First-principles data

Compound & Space group & Case & Theory & Remark & sum of Al atomic spin populations [electrons] & sum of C atomic spin populations [electrons] & sum of H atomic spin populations [electrons] & sum of O atomic spin populations [electrons] \\
\hline
α-Al2O3 & R-3c & C on Al's site next to interstitial H, charge +1, spin 1/2, about C1 symmetry & HSE06 hybrid DFT & this charge is never the stable one & 0.04 & 0.67 & 0.01 & 0.28 \\